crystal; symmetry; functional; computed band gap with spin-orbit coupling [eV]
cubic PdAsTe; P213, No. 198; DFT-r2SCAN; 0.00